Within r2SCAN, Ag2HPO4 (Pmn21) is found to have a magnetic moment per atom of 0.0 μB per atom.
barium zinc orthosilicate (Pna2_1, no. 33) was studied in r2SCAN, where its magnetic moment per atom equals 0.0 μB per atom.
strontium metasilicate (Pm-3m, no. 221) was studied in r2SCAN, where its magnetic moment per atom equals 0.0 μB per atom.
Within r2SCAN, NaCl-type thorium monoselenide is found to have a magnetic moment per atom of 0.0 μB per atom.
Within r2SCAN, Co3AlO6 (Pc, no. 7) is found to have a magnetic moment per atom of 0.0 μB per atom.
Within HSE06, MgBe2O3 (R3m, no. 160) is found to have a magnetic moment per atom of 0.0 μB per atom.
Hf2Zr2C3Cl2 (P-3m1, no. 164) was studied in r2SCAN+D4, where its magnetic moment per atom equals 0.0 μB per atom.
Ba2Ga2GeP2N8 (Pmn21) was studied in r2SCAN+rVV10, where its magnetic moment per atom equals 0.0 μB per atom.
Within r2SCAN+rVV10, PbBi2Te2Se2 (R-3m, no. 166) is found to have a magnetic moment per atom of 0.0 μB per atom.
scandium monotelluride (Fm-3m, no. 225) was studied in r2SCAN+rVV10, where its magnetic moment per atom equals 0.0 μB per atom.
Within r2SCAN, BaNd2PdO5 (P4/mbm, no. 127) (remark: 4f moments left out) is found to have a magnetic moment per atom of 0.0 μB per atom.
behierite (tantalum borate) was studied in r2SCANh, where its magnetic moment per atom equals 0.0 μB per atom.
Within r2SCAN, LiBe2NbO4 (P6_3/mmc, no. 194) is found to have a magnetic moment per atom of 0.0 μB per atom.
Within HSE06, ZnSn2O5 (Cmcm, no. 63) is found to have a magnetic moment per atom of 0.0 μB per atom.
Cd2PI (Pna2_1, no. 33) was studied in r2SCAN+rVV10, where its magnetic moment per atom equals 0.0 μB per atom.
Within r2SCAN, Gd2MnAl3 (R-3m, no. 166) is found to have a magnetic moment per atom of 2.0 μB per atom.